When Zn2SrCs2Se4 in C2/m is calculated with r2SCAN, the cell volume per atom is 31.5 Å³/atom.
We ran PBEsol on the (010) surface of Mg2HfZr3N6 in C2/m (9.5 Å film) and found that its surface energy per unit area is 2.51 J/m^2.
When Sn substituting for Al (14-fold site) in FeAl2 in Fd-3m (1 in 16) is calculated with LDA, the N(E) within ~0.4 eV of EF is 0.667 states/eV per atom, the net spin magnetisation per cell is 0.004 μ_B and the maximum local spin moment is 0.013 μ_B.
We ran SevenNet-0 (machine-learned potential) on BiNi4Zr3AsSb2 in I222 and found that its heat of formation is -0.58 eV/atom.
We ran PET-OMat-S (machine-learned potential) on Ru6Co6Cu3Ni in Fmm2 and found that its bulk modulus B0 is 188 GPa.
When the (100) surface of HfRuPdGa in I-4m2 (10.5 Å film) is calculated with optB88-vdW, the vacuum work function is 4.45 eV.
We ran PBEsol on scandium on the niobium site (Sc_{Nb}) in rhombohedral perovskite potassium niobium oxide (1 of 7 replaced) and found that its substitution energy is 2.65 eV.
We ran HSE06 on MoZrO4(110) in I4_1/amd (film 7.0 angstroms in thickness) (remark: doubtful: two programs disagree under PBEsol) and found that its maximum local spin moment is 1.352 μ_B.
We ran MS-B86bl on a 2D slab of Ga2SeS and found that its CBM depth below vacuum is 3.57 eV.
When neutral aluminum on the iron site (Al_{Fe}) (14-fold site) in AlCoFe4 in P4/mmm (24-site supercell) is calculated with optPBE-vdW, the N(E) within ~0.4 eV of EF is 0.834 states/eV per atom, the spin polarisation near the Fermi level is -28.65 %, the net spin magnetisation per cell is 39.07 μ_B and the maximum local spin moment is 2.592 μ_B.
We ran vdW-DF3-opt1 on a (100) surface slab of ScSrP (film thickness ~10 Å, plane indexed on the ordered lattice, Sn replacing the outermost Sc atoms) and found that its vacuum work function is 3.45 eV.
We ran PBEsol on CdSiN2(010) in Pna2_1 (film 6.7 angstroms in thickness) and found that its IP is 5.73 eV.